Calculated properties

[r2SCAN+rVV10] β-Si3N4(0001) with 6.0 NH2 and 6.0 NH per nm², surface N atom (bonded to 2 H and Si, and to Si of the adsorbate; level with the adsorbate-free surface's top heavy atom) beside intact adsorbed SiH2I2, coverage 0.67 per nm²: interatomic distance between bonded N and H atoms = 1.02 Å, interatomic distance between bonded N and Si atoms = 1.81 Å, surface–adsorbate N–Si bond length = 1.97 Å